[transition-state theory on rev-vdW-DF2//r2SCAN+rVV10] clean W(110), reaction MoCp2H2 → MoH(C5H5)2* + H* (MoCp2H2 = bis(cyclopentadienyl)dihydridomolybdenum), A = 1.13 nm², P = 10 Pa (remark: this method missed its lab check on sticking probabilities): log10 of the reverse rate constant in s⁻¹ (250 °C) = 8.4, log10 of the reaction probability per collision (250 °C) = 0.0